monoclinic Y3ScCu4Si4 [C2/m, No. 12] / BEEF-vdW (remark: doubtful: the cell and its end members may not have kept one structure) / mixing enthalpy with respect to P63/mmc YCuSi and P63/mmc ScCuSi 10.25 meV per atom
orthorhombic YScCu2Si2 [Imm2, No. 44] / PET-OMat-S (machine-learned potential) (remark: doubtful: the cell and its end members may not have kept one structure) / mixing enthalpy with respect to P63/mmc YCuSi and P63/mmc ScCuSi 21.71 meV per atom